Calculations on PtPdTe$_{10}$ [P$\bar{1}$] with HSE06 hybrid DFT yield a heat of formation of -0.2 eV per atom.